Crystal & Space group & System & Method & Result \\
\hline
SrMgAu$_{5}$ & #119 & - & r²SCAN+rVV10 & density of states within about 0.4 eV of the Fermi energy 0.318 states/eV per atom \\
P-Ti$_{3}$AlC & - & As substitutional on Al (As$_\text{Al}$), with 14.3% arsenic & PBEsol & density of states within about 0.4 eV of the Fermi energy 0.747 states/eV per atom \\
TiMo & #59 & neutral antisite Ti on the Mo sublattice (Ti$_\text{Mo}$) (8-fold site), periodic cell with 32 atoms & optB88-vdW & density of states within about 0.4 eV of the Fermi energy 1.104 states/eV per atom \\
η-carbide-type Ti$_{4}$Ni$_{2}$O & - & Mn substitutional on Ti (Mn$_\text{Ti}$) (16-fold site), substituted fraction x = 1/16 & HSE06 & density of states within about 0.4 eV of the Fermi energy 0.323 states/eV per atom; spin polarisation in the vicinity of the Fermi level 19.85 %; total magnetic moment per cell 16.15 μ_B; highest spin magnetic moment among all atomic sites 4.106 μ_B \\
ordered NpAs$_{0.5}$P$_{0.5}$ & #123 & - & OFR2 & density of states within about 0.4 eV of the Fermi energy 1.709 states/eV per atom; spin polarisation in the vicinity of the Fermi level 86.53 %; highest spin magnetic moment among all atomic sites 3.785 μ_B \\
SrAs3 & C2/m & - & r²SCAN & density of states within about 0.4 eV of the Fermi energy 0.085 states/eV per atom \\
Rh & #225 & substitutional vanadium atom, with 3.7% vanadium & PBEsol & density of states within about 0.4 eV of the Fermi energy 1.224 states/eV per atom \\
CdYCu & #189 & - & PBEsol & density of states within about 0.4 eV of the Fermi energy 0.708 states/eV per atom; frequency of the highest optical mode at Γ in the computed cell 189.9 cm⁻¹ \\